Calculated properties

compound & symmetry & case & functional & remark & result & lab value \\
\hline
ZrSiTe (zirconium silicon telluride) & P4/nmm & (100) surface plane, 3.7 Å film & GGA-PBEsol & - & average nearest-neighbor distance ⟨dNN⟩ 2.651 Å; slab thickness d between the centres of the outermost atoms 3.526 Å; minimum interatomic distance 2.316 Å & - \\
In2AlSb3 & I-4m2 & neutral Sb-on-In antisite, 30-atom cell, from the pure elements & GGA-PBEsol & - & E_form 1.44 eV & - \\
PtPdNi2Si2Ge2 & Pm & - & r²SCAN & - & formation enthalpy -0.43 eV/atom & - \\
AuAlTe2 & R3m & - & GGA-PBEsol & - & volume 30.2 Å3/atom & - \\
Sn2PtSSe5 & Cm & nanosheet, 2 layers & GGA-PBE & doubtful & E_vac − E_VBM 5.95 eV & - \\
IrSi2 & Fm-3m & (111) surface, 13.1 Å film & r²SCAN & - & work function Φ 5.06 eV & - \\
CuMnSb & I-4m2 & neutral O interstitial defect, 24-atom cell & GGA-PBEsol & - & density of states N(E) averaged over approximately EF ± 0.4 eV 0.434 states/eV per atom; net μ_spin per cell 0.085 μB; largest on-site spin moment 3.685 μB & - \\
Sc2Sb2Se2STe3 & - & nanosheet & PET-OMat-S (machine-learned potential) & - & formation enthalpy -0.81 eV/atom & - \\
α-Ga2O3 & R-3c & - & SevenNet-l3i5 (machine-learned potential) & - & formation enthalpy -1.82 eV/atom & Ga2O3 (C2/m): formation enthalpy = -1080 kJ/mol (298 K) \\
Cu6SbAsSe8 & Amm2 & - & GGA-PBE & - & formation enthalpy -0.08 eV/atom & - \\
cubic aluminum monophosphide & - & (110) surface plane, 15.5 Å film & HSE06@PBE & - & calculated electronic band gap 1.93 eV & bulk AlP (zincblende, F-43m): band gap = 2.45 eV (298 K, indirect) \\
ZrTiGe2Si2 & F222 & - & PET-MAD-S 1.6 (machine-learned potential) & - & lowest optical phonon frequency at Γ (imaginary shown as negative) 97.80 cm⁻¹ & - \\
Cd2AsI & P3m1 & - & LDA & doubtful & GH 6.50 GPa; Young's modulus (Voigt–Reuss–Hill average) 18.27 GPa; C11 59.62 GPa; C12 47.00 GPa; C13 12.66 GPa; C33 41.67 GPa & - \\
D03 Ta3W & Fm-3m & - & EAM (force field) & - & Debye temperature from elastic constants 281.1 K & - \\
Hf2Ta3C5 & Immm & (010) surface plane, 9.0 Å film & WC & - & work function Φ 3.43 eV & - \\
InGaSb2 & P3m1 & - & GGA-PBEsol & - & formation enthalpy -0.07 eV/atom & - \\
Nb2SC & Imm2 & - & GGA-PBE & - & lowest optical phonon frequency at Γ (imaginary shown as negative) 164.3 cm⁻¹ & - \\
InGaAlP3 & P3m1 & (11-20) surface plane, 5.9 Å film & HSE06@PBE & - & electron affinity χ 4.69 eV & - \\
Hf3C2N & C2/m & (100) surface plane, 13.7 Å film & GGA-PBEsol & - & average nearest-neighbor distance ⟨dNN⟩ 2.239 Å; slab thickness d between the centres of the outermost atoms 11.49 Å; minimum interatomic distance 2.171 Å & - \\
Sb2S3 (diantimony trisulfide) & C2/m & nanosheet, 1 layer & HSE06@PBE & - & calculated smallest valence-to-conduction band gap at the same k-point 1.966 eV & bulk Sb2S3 (Pnma): smallest direct gap = 1.72 eV (single crystal, direct, optical absorption) \\
C2Si & P3m1 & Ga incorporated on the C sublattice (site 4 of 4), 6.25% Ga & GFN1-xTB (tight binding) & - & calculated largest gap near EF 0.515 eV; calculated highest occupied to lowest unoccupied eigenvalue gap 0.000 eV & - \\
WTe2 (tungsten(IV) telluride) & - & Sb incorporated on the W sublattice in a sheet, 1 in 12 & GGA-PBE & - & largest on-site spin moment 0.143 μB & - \\
Ga2Al2PAs3 & P1 & neutral Ga-on-As antisite (site 2 of 3), 32-atom cell, from the pure elements & PET-OMat-S (machine-learned potential) & - & E_form 2.22 eV & - \\
Na2Li4InSb & R-3m & neutral In-site vacancy, 32-atom cell & PBE+D3 & - & density of states N(E) averaged over approximately EF ± 0.4 eV 0.286 states/eV per atom & - \\